an isolated pair of neutral Al and Zn atoms, lowest electronic state found, spin-unrestricted
functional: scalar-relativistic LDA
remark: unlike r2SCAN's
excess of α over β electrons at an interatomic distance of 1.5 Å: 1

an isolated pair of neutral Sb and Lu atoms, lowest electronic state found, spin-unrestricted
functional: scalar-relativistic MP2
remark: unlike r2SCAN's
excess of α over β electrons at an interatomic distance of 1.3 Å: 0.00
excess of α over β electrons at an interatomic distance of 1.4 Å: 0.00

isolated neutral Te–Hg atom pair, lowest-lying state found, unrestricted orbitals
functional: scalar-relativistic CCSD(T)
remark: unlike r2SCAN's
excess of α over β electrons at an interatomic distance of 2.6 Å: 0.00

an isolated pair of neutral Cr and Ag atoms, lowest electronic state found, spin-unrestricted
functional: scalar-relativistic r²SCAN
remark: spin-contaminated, so the true ground state's may differ
excess of α over β electrons at an interatomic distance of 0.25 Å: 1